fcc aluminium
functional: GGA-PBE
electronic density of states near the Fermi level (within about 0.2 eV): 0.395 states/eV per atom
mean magnitude of the group velocity on the Fermi surface: 15.12 10⁵ m/s